DFT results

crystal & space group & case & theory & remark & result \\
\hline
CaCl$_{3}$In & Cmcm, no. 63 & - & LDA & - & calculated widest gap in the density of states around E$_{F}$ 3.216 eV; calculated highest occupied to lowest unoccupied eigenvalue gap 3.216 eV \\
BiS$_{2}$Sc & P1, no. 1 & - & r2SCAN & - & unit-cell edge length a 3.915 Å; unit cell dimension b 6.422 Å; cell parameter along the c axis 8.209 Å \\
Al$_{5}$Co$_{2}$ & P6$_{3}$/mmc, no. 194 & silver atom occupying a cobalt lattice site (12-fold site), 1-in-8 replacement & r2SCAN & - & unit-cell edge length a 7.677 Å; cell parameter along the c axis 7.603 Å; average distance from the dopant site to its 12 nearest neighbors 2.716 Å; atomic volume change ΔΩ/Ω$_{0}$ 2.971 % \\
BaPtTi & P4/nmm, no. 129 & gold atom occupying a platinum lattice site, 1-in-8 replacement & LDA & doubtful: it includes the strain energy of another functional's geometry & ΔE$_{sub}$ 1.03 eV \\